{"formula": "orthorhombic Sc3Ag2RhGe3", "sg": "Amm2", "xc": "r²SCAN+SOC", "remark": "doubtful: the cell and its end members may not have kept one structure", "excess enthalpy over a mechanical mixture of P-62m ScRhGe and P-62m ScAgGe [meV/atom]": 28.62}
{"formula": "Sc3AgRh2Ge3", "sg": "Amm2", "xc": "r²SCAN", "remark": "doubtful: the cell and its end members may not have kept one structure", "excess enthalpy over a mechanical mixture of P-62m ScRhGe and P-62m ScAgGe [meV/atom]": 30.70}